DFT results

Calculations on LaIr4Ga (space group P6/mmm) with r²SCAN yield a N(E$_{F}$) of 0.60 per eV per atom.
Calculations on YTaRh$_{2}$ (space group P4/mmm) with r²SCAN yield a N(E$_{F}$) of 0.78 per eV per atom.
With r²SCAN, we obtain for Sc$_{3}$S$_{4}$ (space group Cmmm) a N(E$_{F}$) of 0.26 per eV per atom.
Calculations on TiV$_{2}$Re$_{3}$ (space group P4/mmm) with r²SCAN yield a N(E$_{F}$) of 0.48 per eV per atom.
With r²SCAN, we obtain for Y$_{5}$Pt$_{2}$As (space group I4/mcm) a N(E$_{F}$) of 0.70 per eV per atom.
With r²SCAN, we obtain for BaCuO2 (space group P4/mmm) a N(E$_{F}$) of 0.088 per eV per atom.
With r²SCAN+rVV10, we obtain for Li$_{4}$Ba$_{3}$Sb$_{4}$ (space group Immm) a N(E$_{F}$) of 0.065 per eV per atom.
With r²SCAN, we obtain for La$_{2}$NiCu$_{3}$Si$_{4}$ (space group P-4m2) a N(E$_{F}$) of 0.37 per eV per atom.
With r²SCAN+rVV10, we obtain for LiUPuSe$_{4}$ (space group Imma) a N(E$_{F}$) of 0.14 per eV per atom.
With r²SCAN, we obtain for VFeCoGe (space group F-43m) a N(E$_{F}$) of 0.30 per eV per atom.
Calculations on Pd$_{8}$Si$_{2}$Sb (space group C2/m) with r²SCAN yield a N(E$_{F}$) of 0.38 per eV per atom.
Calculations on Hf$_{5}$Te$_{4}$ (space group I4/m) with r²SCAN yield a N(E$_{F}$) of 0.58 per eV per atom.